We ran r²SCAN on UCo3B2 (P6/mmm, #191) and found that its formation energy is -0.35 eV per atom.
We ran r²SCAN on Na2RuTaO6 (R-3, #148) and found that its formation energy is -2.14 eV per atom.
We ran r2SCAN+rVV10 on RbCdAuS2 (Pcca) and found that its formation energy is -0.83 eV per atom.
We ran GGA-PBE on MnGa2 (P4/mmm, #123) and found that its formation energy is -0.12 eV per atom.
When Lu2SbO3Br3 (C2/m, #12) is calculated with r2SCAN+D4, the formation energy is -2.48 eV per atom.
When Zr2BiTe (P-6m2, #187) is calculated with r²SCAN, the formation energy is -0.65 eV per atom.
We ran GGA-PBE on CsScO2 (Cmce, #64) and found that its formation energy is -2.65 eV per atom.
We ran r²SCAN on FeN (iron mononitride) (F-43m, #216) and found that its formation energy is -0.15 eV per atom.
When KAg3Cu2S3 (P63/mcm, #193) is calculated with r2SCAN+rVV10, the formation energy is -0.40 eV per atom.
When HfRuP (P-62m, #189) is calculated with GGA-PBE, the formation energy is -1.06 eV per atom.
When ordered PtCd3.5Zn0.5 (R-3m, #166) is calculated with r²SCAN, the formation energy is -0.26 eV per atom.
When Li2FeSiO4 (lithium iron orthosilicate) (Imma, #74) is calculated with r2SCAN+U, the formation energy is -2.44 eV per atom.
When CaPt2Zn3 (Cmcm, #63) is calculated with r²SCAN, the formation energy is -0.60 eV per atom.
We ran r²SCAN on Eu2SbAs (R-3m) and found that its formation energy is -1.20 eV per atom.
When LiNbIrGa (F-43m, #216) is calculated with GGA-PBE, the formation energy is -0.59 eV per atom.
We ran r2SCAN+U on U4O9 (tetrauranium enneaoxide) (Pm-3m, #221) and found that its formation energy is -3.45 eV per atom. Experiment gives U4O9 (phase not stated) a formation enthalpy of -4510.4 kJ/mol (298 K).